Calculated properties

Compound & Symmetry & Method & Remark & E$_{form}$ [eV per atom] \\
\hline
ordered SnS$_{0.5}$Te$_{0.5}$ & Pmc2$_{1}$ & SCAN & doubtful: it includes the strain energy of another functional's geometry & -0.30 \\
Al$_{5}$TaTi$_{4}$ & P4/mmm & r2SCAN+SOC & doubtful: it includes the strain energy of another functional's geometry & -0.42 \\
AuMn$_{3}$Ta$_{2}$ & P6$_{3}$/mmc & HSE06 hybrid DFT & doubtful: a missing or small moment may come from starting with too little spin, or none & 0.85 \\
Mg$_{6}$Y$_{4}$Si$_{3}$Ge & P1 & GGA-PBEsol & - & -0.50 \\
Sn$_{3}$S$_{5}$Se & Cm & r2SCAN+rVV10 & doubtful: it includes the strain energy of another functional's geometry & -0.57 \\
Ge$_{5}$C$_{3}$ & I$\bar{4}$2m & r2SCAN meta-GGA & - & 0.49 \\
Ga$_{2}$Ir$_{4}$TiHf & Cmmm & HSE06 hybrid DFT & - & -0.99 \\
TlBeSbCl$_{6}$ & P3 & HSE06 hybrid DFT & doubtful: it includes the strain energy of another functional's geometry & -1.11 \\